{"compound": "MgHg2SeTe2", "space_group": "P3m1", "method": "PET-MAD-S 1.6 (machine-learned potential)", "enthalpy of formation [eV/atom]": -0.54}
{"compound": "TiSnSi2O8", "space_group": "Pmmn", "method": "SevenNet-0 (machine-learned potential)", "enthalpy of formation [eV/atom]": -2.40}
{"compound": "ZnSiN2 (zinc silicon nitride)", "space_group": "R3m, #160", "method": "PET-OMat-S+D3(BJ) (machine-learned potential)", "enthalpy of formation [eV/atom]": -0.63}
{"compound": "CaMg3O8", "space_group": "R-3, #148", "method": "SevenNet-l3i5 (machine-learned potential)", "enthalpy of formation [eV/atom]": -1.76}
{"compound": "Au2PbPBi", "space_group": "Amm2, #38", "method": "DFT (LDA)", "remark": "doubtful: it includes the strain energy of another functional's geometry", "enthalpy of formation [eV/atom]": 0.25}
{"compound": "SiAl2", "space_group": "P-3m1, #164", "method": "PET-OMAD-S (machine-learned potential)", "enthalpy of formation [eV/atom]": 0.12}
{"compound": "YNi2B2C (yttrium nickel borocarbide)", "space_group": "I4/mmm, #139", "method": "DFT-PBE", "enthalpy of formation [eV/atom]": -0.55}
{"compound": "GaAlO3", "space_group": "Cm", "method": "DFT (r2SCAN)", "remark": "doubtful: it includes the strain energy of another functional's geometry", "enthalpy of formation [eV/atom]": -2.72}